Simulation summary

crystal; system; functional; remark; mean Bader charge before modification of surface Ru bonded to 1 S of the added atoms [e]; mean net atomic charge (Bader) after modification, surface Ru with 1 added S neighbours [e]; average initial length of the Ru–Ru back bonds left unbroken by the modification, for surface Ru atoms that bond to 1 added S [Å]; average backbond length to Ru after the modification for surface Ru bound to 1 of the added S (intact backbonds only) [Å]
clean Ru(0001) surface after uptake of 15.9 S atoms/nm²; A = 0.76 nm² per surface cell; r²SCAN+rVV10; a rebuilt layer, which a real surface needn't reach; 0.06; 0.08; 2.666; 2.690